Computed values

According to r2SCAN0, monoclinic Ca2Hf3O8 (C2/m) has a magnetic moment of 0.0 μB per atom.
According to r2SCAN meta-GGA, In4GaPb5 (P4/m) has a magnetic moment of 0.0 μB per atom.
According to HSE06 hybrid DFT, tetragonal GeInLiO4 (P4_122) has a magnetic moment of 0.0 μB per atom.
At the HSE06 hybrid DFT level, monoclinic B21N5O24 (C2) shows a magnetic moment of 0.0 μB per atom.
According to r2SCAN meta-GGA, hexagonal yttrium scandate (P6_3cm) has a magnetic moment of 0.0 μB per atom.
According to DFT (PBEsol), V4CAs3 (P63/mmc) has a magnetic moment of 0.0 μB per atom.
At the r2SCAN meta-GGA level, orthorhombic strontium carbide (Cmce) shows a magnetic moment of 0.0 μB per atom.
At the r2SCAN meta-GGA level, triclinic Cu2O4W (P-1) shows a magnetic moment of 0.0 μB per atom.
According to r2SCAN+rVV10, orthorhombic GeTe2Tl (Pbam) has a magnetic moment of 0.0 μB per atom.
According to r2SCAN meta-GGA, hexagonal HfSiTi (P-62m) has a magnetic moment of 0.0 μB per atom.
At the r2SCAN meta-GGA level, Pd2AgCd (I4/mmm) shows a magnetic moment of 0.0 μB per atom.
According to r2SCANh, monoclinic O13Pb4SbSn2V (P2_1) has a magnetic moment of 0.0 μB per atom.
According to DFT (PBEsol), rhombohedral Cs6Ge6Tl6Zn (R-3) has a magnetic moment of 0.0 μB per atom.
According to r2SCAN+rVV10, SrHgO2 (R-3m) has a magnetic moment of 0.0 μB per atom.
According to r2SCAN meta-GGA, tetragonal B2CNdPt2 (I4/mmm) (remark: 4f moments left out) has a magnetic moment of 0.0 μB per atom.
At the r2SCAN meta-GGA level, orthorhombic BrO2SbSr (Cmcm) shows a magnetic moment of 0.0 μB per atom.
According to r2SCAN+rVV10, monoclinic F8OS (Cm) has a magnetic moment of 0.0 μB per atom.
At the HSE06 hybrid DFT level, tetragonal BCuO2 (I-42d) shows a magnetic moment of 0.0 μB per atom.
According to r2SCAN+rVV10, orthorhombic Pd2SSe2 (Pmmn) has a magnetic moment of 0.0 μB per atom.
At the r2SCAN+D4 level, trigonal Li4Te4Th (P-3m1) shows a magnetic moment of 0.0 μB per atom.
According to HSE06 hybrid DFT, cubic Cd2PtZr (Fm-3m) has a magnetic moment of 0.0 μB per atom.
At the r2SCANh level, rhombohedral B2Ba2HfO12Ta2 (R-3) shows a magnetic moment of 0.0 μB per atom.
At the r2SCAN+rVV10 level, monoclinic P12S5Sn5 (Pm) shows a magnetic moment of 0.0 μB per atom.
At the r2SCAN meta-GGA level, InP4N6 (C2/m) shows a magnetic moment of 0.0 μB per atom.